{"formula": "low-density amorphous InGaZnO₄ (4.75 g/cm³)", "case": "Ga atom (bonded to 4 O; 3.94 Å from the defect) at an O vacancy holding two H (charge +2; as one H on metal and a hydroxyl; the missing O was bonded to 2 In, 1 Ga and 1 Zn; nearest metals Zn at 2.0 Å, Ga at 2.1 Å, In at 2.6 Å, In at 2.7 Å and Ga at 3.3 Å)", "xc": "r2SCAN meta-GGA", "remark": "not checked against measurements; a learned potential made the glass; without the cell's charged background, about 0.2 eV higher per unit of positive charge; with the core hole its sign may differ", "initial-state ΔBE(Ga 1s) vs. the Ga mean in the defect-free film [eV]": -0.18, "Ga 1s binding energy shift in the initial-state approximation, relative to the same atom without the defect [eV]": -0.08}